DFT results

tetragonal LaRh2Al2 in I4/mmm, No. 139 by DFT-r2SCAN → states at the Fermi level per eV per atom of its element (La 5d) 0.51, states at the Fermi level per eV per atom of its element (La 4f) 0.088, states at the Fermi level per eV per atom of its element (Rh 4d) 0.39, states at the Fermi level per eV per atom of its element (Al 3p) 0.38